{"formula": "beta-LiFePO4", "case": "element: Fe", "xc": "PBEsol+U+V (U and V by linear response)", "largest moment of an atom by PBEsol+U+V [μB]": 3.44}
{"formula": "Mn4AsCl5", "sg": "C2/m", "case": "element: Mn", "xc": "PBEsol+U+V (U and V by linear response)", "largest moment of an atom by PBEsol+U+V [μB]": 4.49}
{"formula": "FeF3", "sg": "R32", "case": "element: Fe", "xc": "PBEsol+U+V (U and V by linear response)", "largest moment of an atom by PBEsol+U+V [μB]": 3.97}
{"formula": "MnCr2O6", "sg": "P-1", "case": "element: Cr", "xc": "PBEsol+U+V (U and V by linear response)", "largest moment of an atom by PBEsol+U+V [μB]": 2.86}
{"formula": "Ba4CaTc3O12", "sg": "R-3m", "case": "element: Tc", "xc": "PBEsol+U+V (U and V by linear response)", "largest moment of an atom by PBEsol+U+V [μB]": 1.61}
{"formula": "SrFe(SO4)2", "sg": "C2/m", "xc": "PBEsol+U+V (U and V by linear response)", "largest moment of an atom by PBEsol+U+V [μB]": 3.44}
{"formula": "BaMnFe4O8", "sg": "P-31m", "case": "element: Fe", "xc": "PBEsol+U+V (U and V by linear response)", "largest moment of an atom by PBEsol+U+V [μB]": 4.27}